Compound & Space group & System & Method & Remark & Result \\
\hline
an extra W atom in amorphous Ta50Si20N30 & - & relaxed from the largest voids, mean over sites & r²SCAN & not checked against measurements; a learned potential made the glass; the glass settled further at some sites & solution energy with respect to elemental bulk W 0.93 eV \\
the gas-phase reaction HfCpCl3 + Si(OCH3)(OSiH3)3 → Hf(CH3O)Cl3 + Si(OSiH3)3(cyclo[CHCHCHCHCH]) & - & second reactant: a molecular model of a methoxy group; surface modeled: silica & ωB97M-V//ωB97X-D3(BJ) & not checked against measurements; another of the model's groups binds in the highest saddle, which may lie too low & ΔH‡ (298 K, singlet path, vs. separated reactants) 144.5 kJ mol⁻¹ \\
gas-phase reaction AlCl2(NHMe) → AlHCl2 + HN=CH2 & - & - & ωB97M(2)//PBE0-D3(BJ) & not checked against measurements; the saddle lies below the separated products & ΔH‡ (298 K), one step 172.0 kJ mol⁻¹ \\
Σ5 (001) twist grain boundary in fcc Au & - & - & r2SCAN + Landauer transport & this method missed its lab check & Sharvin-corrected specific resistance 0.260 fΩ m²; average electron reflection coefficient 18.4 %; area-normalised Landauer conductance, G/A 0.7076 ×10¹⁵ S/m² \\
(111) SrF$_2$ & - & top Sr atom (originally bonded to 7 F) carrying 1 CH3 (the surface has 1 F fewer), 1.29 nm^2 surface supercell & r2SCAN+rVV10 & - & Sr Bader charge 1.70 e; net Bader charge of all ligands -0.80 e; displacement of the Sr atom toward the vacuum 0.00 Å; minimum Sr-surface bond length 2.48 Å; remaining back-bond count of the Sr atom to the surface 6 \\
an extra Rh atom in hydrogenated amorphous silicon carbide (SiC:H) with 42% H & - & charge -1, Fermi level at mid-gap, mean over cells' lowest sites & HSE06 on r2SCAN geometries & not checked against measurements; the glass is a bond-switching model & incorporation energy relative to an isolated Rh atom -4.02 eV \\
purple gold & Fm$\bar{3}$m, cubic & Au-rich by 0.2 at.% & RPBE + dilute-defect thermodynamics & the same calculation in r2SCAN missed its lab check on diffusion in compounds & E$_a$,eff(V_Al, 300 °C), formation plus migration 1.73 eV; E$_a$,eff(V_Au, 300 °C), formation plus migration 4.10 eV; Arrhenius activation energy of Al antisite-vacancy pair diffusion at 300 °C, including defect formation and migration 6.05 eV; Arrhenius activation energy of Au antisite-vacancy pair diffusion at 300 °C, including defect formation and migration 1.54 eV; effective activation energy for diffusion via the Al interstitial at 300 °C (formation + migration) 2.72 eV; effective activation energy for diffusion via the Au interstitial at 300 °C (formation + migration) 1.66 eV \\
F atom loss from gaseous Mo(SiH$_3$)F$_5$ to form Mo(SiH$_3$)F$_4$ & - & - & r2SCAN-D4//ωB97X-D3(BJ) & not checked against measurements & BDE at 0 K 3.86 eV \\
InGaZnO$_4$ (amorphous, low density, 5.53 g/cm³) & - & O atom (bonded to 1 In and 2 Ga; 2.69 Å from the defect) at an O vacancy holding two H (charge 0; as two H on metals; the missing O was bonded to 2 In, 1 Ga and 1 Zn; nearest metals Ga at 1.7 Å, Zn at 2.1 Å, In at 2.5 Å, In at 2.8 Å and Ga at 2.9 Å) & LAK on r2SCAN geometries & such values missed their lab check; a learned potential made the glass & C_Q (e²qQ/h) of ¹⁷O 5.80 MHz \\
a-SiN:H with 20 at.% H (Si$_{44}$N$_{62}$H$_{26}$ model) & - & reaction Si-N + NH3 → Si-NH2 + H-N of one molecule with one Si-N bond, at one 1.79 Å bond picked for a low transition state and for a low product, with the attacked Si bonded to 1 H and 3 N, and the leaving N to 1 H and 2 Si at angles of 109° and 136° to the bond & PBE0-D3(BJ) on r2SCAN+rVV10 geometries & barely checked against measurements; the glass is a bond-switching model; probably about 0.2 eV too low, to judge by coupled cluster on molecules; includes a lasting rearrangement of the glass & TS energy (relative to the isolated molecule and bare glass) 0.09 eV \\
Cu(100) slab with a single F-for-Cu substitution at 5.4 Å depth & - & - & rev-vdW-DF2 & - & signed vertical distance of F above the clean slab's top atoms -5.63 Å; shift of F from its lattice site 0.28 Å; d$_{min}$(F–Cu) 2.35 Å; Bader charge of the fluorine atom -0.73 e; maximal displacement magnitude among host atoms 0.04 Å \\
gallium(III) arsenide & F$\bar{4}$3m, cubic & Mg substituting for Ga at the As core of the Lomer edge dislocation, Burgers vector 1/2⟨110⟩, line along ⟨110⟩, glide plane (001), core structure: 5/7 ring, one defect per 16.0 Å of line & r²SCAN & this method missed its lab check in Si; the clean dislocation would itself be charged; includes the potential of a charged line, which depends on the cell; the crystal between the cell's cores is strongly sheared & defect–dislocation interaction energy at defect charge q = -1, with attraction counted as positive 1.23 eV \\
the gas-phase dissociation SiH(SiH3)2 → SiH3SiH + SiH3 & - & - & CCSD(T)//ωB97X-D3(BJ) & not checked against measurements & BDE at 0 K 2.54 eV \\
hydroxylated (0001) surface of α-Al$_2$O$_3$ with a bridging OH density of 15.3 nm⁻² & - & Hf atom (in ClHf; bonded to Cl, and to 3 O of the surface) of the adsorbed product of the step O-H* + (O)2HfCl2* → (O)3HfCl* + HCl (earlier: HfCl4 binds at O-H and loses Cl as HCl, then the grafted group loses Cl as HCl to another O-H), adsorption density 0.73 nm⁻² & r2SCAN ΔSCF on r2SCAN+rVV10 geometries & its lab check passed, but had no case like this; its calibration, in a metal, may not carry over; the product may have lower forms; less sure for a transition metal in a compound & Hf 4f7/2 binding energy (referenced to the vacuum level of the adsorbate-free surface, calibrated to one measured line) 20.18 eV \\
7-layer stack of H-MoTe2 in AbA BcB CaC AbA BcB CaC AbA stacking & - & sites labeled bottom to top, uppercase for anions and lowercase for cations & r2SCAN+rVV10 & - & vertical distance between the adjacent surface atomic planes of layers 1 and 2, counted from the bottom 3.570 Å; vertical distance between the adjacent surface atomic planes of layers 2 and 3, counted from the bottom 3.561 Å; vertical distance between the adjacent surface atomic planes of layers 3 and 4, counted from the bottom 3.558 Å; vertical distance between the adjacent surface atomic planes of layers 4 and 5, counted from the bottom 3.558 Å; vertical distance between the adjacent surface atomic planes of layers 5 and 6, counted from the bottom 3.560 Å; vertical distance between the adjacent surface atomic planes of layers 6 and 7, counted from the bottom 3.570 Å \\
gas-phase dissociation Cu(OiPr) → Cu + OiPr & - & - & r2SCAN-D4//ωB97X-D3(BJ) & not checked against measurements & BDE at 0 K 2.64 eV \\
molybdenum phosphide & P$\bar{6}$m2, hexagonal & freestanding nanowire (growth direction [10$\bar{1}$0], diameter 1.2 nm), 44 atoms per unit cell, composition Mo$_{22}$P$_{22}$, T = 300 K, transport along the wire axis & r²SCAN & not checked against measurements; magnetic here, unlike the bulk, perhaps spuriously; functionals differ widely on its moments; the k-mesh may miscount a channel & G$_{ball}$ (ΔE$_F$ = -0.2 eV) 3.33 G₀; G$_{ball}$ (ΔE$_F$ = -0.1 eV) 2.91 G₀; G$_{ball}$ (ΔE$_F$ = +0.1 eV) 2.62 G₀; G$_{ball}$ (ΔE$_F$ = +0.2 eV) 1.91 G₀ \\
interstitial O at the coincidence interface of B20 CoSi(001) with Ru(0001) & - & solute coverage 1 atom per 0.96 nm², 5:15 coincidence cell, 11.6° rotation, Ru strained 2.5% and -1.4% & PBEsol & the same calculation in r2SCAN missed its lab check; an idealized interface, with no sites tried inside the Ru; the interface was relaxed in a higher electronic state; the conductor would break within itself first & free-surface minus interface segregation energy per solute atom (Rice-Wang, negative = embrittling), with the solute on the CoSi fracture surface -2.17 eV \\
amorphous In-Ga-Zn-O (In:Ga:Zn = 2:1:1) & - & In atom (neighbours O at 2.04, 2.04, 2.18, 2.18 and 2.29 Å; nearest metal Zn at 2.92 Å; 2.57 Å from the defect) at interstitial H (charge +1; as a hydroxyl; nearest metals In at 2.6 Å, Ga at 2.6 Å, In at 2.7 Å, Ga at 2.8 Å and In at 2.8 Å) & r²SCAN & such values missed their lab check, which had only other elements; a learned potential made the glass & ¹¹⁵In C_Q -291 MHz; quadrupole asymmetry parameter η 0.62 \\
elementary step SiH$_2$OC(CH$_3$)(CHC(CH$_3$)(O))* → SiHOC(CH$_3$)(CHC(CH$_3$)(O))* + H* over the Ru(0001) slab & - & - & harmonic transition-state theory on rev-vdW-DF2 & this method missed its lab check on barriers & lg(k$_{fwd}$/s⁻¹) at 200 °C 13.0; lg(k$_{fwd}$/s⁻¹) at 300 °C 13.1; lg(k$_{fwd}$/s⁻¹) at 400 °C 13.1; log10 of the reverse rate coefficient in s⁻¹ per surface site at 300 °C, for unit coverages of the reacting species 11.9 \\
polar orthorhombic (Pca21) HfO2 with Yb on 6.25% of the cation sites and compensating vacancies on 1.56% of the O sites & - & stress-free, one quasi-random Hf30Yb2O63 cell, uniform polarization reversal with oxygen crossing the cation planes, through Pbcm & LDA & the same calculation in r2SCAN+rVV10 missed its lab check; real films switch at far lower fields & intrinsic coercive field from max. dE/dP along the path, forward switching 19.7 MV/cm; E$_c$,int from the path's maximum slope, backward direction 18.9 MV/cm \\
diamond-cubic Ge & Fd-3m & interstitial F next to interstitial H, at the measured lattice, charge 0, C3v symmetry & RPBE & the structure may be metastable in r2SCAN & d$_{min}$(H–Ge) at the defect (64-atom host supercell, 1 k-point) 1.568 Å; defect bond length d_F-Ge from a single-k-point calculation in the 64-site supercell 1.946 Å \\
thermal ALD of CuAl2 on Al-terminated θ-CuAl2(001) from Cu(hfac)2, then Al(CH3)3, then H2 & - & doses: 10 Pa for 2 s then 100 Pa for 10 s then 100 Pa for 10 s, with 5 s purges, hfac: hexafluoroacetylacetonate & a mean-field microkinetic model on RPBE//rev-vdW-DF2 (worse than guessing on published processes) & this model missed its lab check; the precursor already loosens a ligand as it lands; the model has no sink for the precursor's carbon, so any that stays limits growth; saturation is unsure, as dense layers rebuild the surface; no growth of CuAl2, with solid Al2O3 favoured; that may be false, as this functional puts deposition too far uphill; the co-reactant alone keeps depositing its own metal & net Al GPC at 300 °C 0.00 atoms/nm²; net Cu GPC at 300 °C 0.00 atoms/nm² \\
SiO on the γ-TiAl(110) surface terminated by Al & - & - & optB88-vdW//rev-vdW-DF2 & the same calculation in rev-vdW-DF2 missed its lab check; some starts fell apart, so it may be short-lived & E$_{ads}$ (negative if bound) -3.00 eV; ΔE$_f$ (vs. H$_2$O(g), SiH$_4$(g), H$_2$(g)) -1.77 eV \\
Al$_{0.5}$Ga$_{0.5}$N/GaN(0001) with the Al$_{0.5}$Ga$_{0.5}$N coherently strained to the substrate & - & Ga atom (bonded to 4 N at 1.95 to 1.97 Å; 1.0 Å into the Al0.5Ga0.5N from the interface at the N face (000-1) of GaN) in a stack & r2SCAN ΔSCF on HSE06 geometries & atoms' shifts narrowly missed their lab check; one small model of the interface; the alloy is an ordered stand-in; includes this model's interface dipole & E$_B$ − ⟨E$_B$⟩ for Ga 2p (average taken inside the GaN) 0.06 eV \\
reaction Al(iPr-amd)* → Al* + iPr-amd* on Co(0001) & - & iPr-amd: N,N'-diisopropylacetamidinate & harmonic transition-state theory on r2SCAN+rVV10//rev-vdW-DF2 & the same calculation in rev-vdW-DF2 missed its lab check on barriers; DFT didn't follow the whole path & lg(k$_{fwd}$/s⁻¹) at 200 °C -6.4; lg(k$_{fwd}$/s⁻¹) at 300 °C -3.4; lg(k$_{fwd}$/s⁻¹) at 400 °C -1.3; log10 of the reverse rate coefficient in s⁻¹ per surface site at 300 °C, for unit coverages of the reacting species 7.9 \\
an interstitial N2 molecule in amorphous Ga2O3 & - & mean over sites beside voids, Fermi level at the conduction band minimum, against N2 gas & HISS & a learned potential made the glass; not checked against measurements; without dispersion & defect formation energy, q = 0 1.00 eV \\
molybdenum & Im$\bar{3}$m, cubic & substitutional Rh on the Mo site at the 1/2⟨111⟩ 71° mixed dislocation, slip vector 1/2⟨111⟩ on (110), line sense along ⟨111⟩, one defect per 8.1 Å of dislocation length & PBEsol & - & shortest interatomic distance to Rh at the core 2.48 Å; Löwdin atomic charge of Rh at the dislocation core 0.17 e; lowest-energy site to core center distance 1.3 Å; percentage excess in Voronoi volume at its preferred site in the pristine core -3.4 % \\
Ru$_2$Si & Pnma, orthorhombic & site-exchange disorder, long-range order parameter S = 0.74, with 1 fully ordered and 0 fully disordered, static lattice, directionally averaged & PBEsol + Kubo-Greenwood & not checked against measurements & residual resistivity ρ$_0$ 175 μΩ·cm \\
unsupported (011) nanosheet comprising 4 cationic layers of orthorhombic Pca21-ZrO$_2$ & - & P ∥ c, F⁻(ads) on the P+ face and substitutional F_O on the P− face, 1 of each per 38 Å² cell & one-shot HSE06 on r2SCAN+rVV10 orbitals and geometries & not checked against measurements & E$_{surf}$ (mean of both faces, relative to the crystal and free HF and H2O at 0 K) 0.7 J m-2; relative energy ΔE with the bulk m-phase (P21/c) and isolated HF and H$_2$O at 0 K as reference states 491.0 meV per cation; E(parent bulk) − E(monoclinic P21/c bulk) 62.4 meV per cation \\
the gas-phase ion-pair formation e⁻ + SnF4(NHMe2) → SnF4⁻ + HNMe2⁺ + e⁻ & - & - & ωB97M-V//ωB97X-D3(BJ) & not checked against measurements & 0 K thermochemical threshold energy 7.16 eV \\
gas-phase reaction e + PtOCl$_2$ → PtOCl + Cl⁺ + 2e & - & - & CCSD(T)//ωB97X-D3(BJ) & not checked against measurements; a ground state's spin is unsure & 0 K thermochemical threshold energy 14.87 eV \\